Simulation summary

formula; symmetry; theory; enthalpy of formation [eV/atom]
Zn3SnF8; Cm; DFT (r2SCAN); -2.44
Ba3Pd2Sn3; Cmcm; DFT (r2SCAN); -0.75